Compound  Case  Functional  Remark  Minimum log10 ratio of the uptake rate on Pt(111) to that on SiO2 at 400 °C  Minimum log10 ratio of the uptake rate on Pt(111) to that on SiO2 at 550 °C  Upper limit of log10(R_Pt(111)/R_SiO2) for uptake at 400 °C  Upper limit of log10(R_Pt(111)/R_SiO2) for uptake at 550 °C
bare Pt(111) as against amorphous SiO2 with 4.1 × 10¹⁴ OH/cm²  initial uptake of MoOCl4 with no inhibitor, precursor at 10 Pa  transition-state theory on rev-vdW-DF2//r2SCAN+rVV10 (no better than guessing on published processes)  this method missed its lab check on sticking probabilities; first steps on ideal surfaces, not a film's selectivity; one patch of a glass that a learned potential made; the limits are for a further step that takes 1 s or no time; the slab has a lower form; this approach missed its lab check on selectivity; uptake on Pt(111) may be too high  0.7  -1.6  2.9  3.2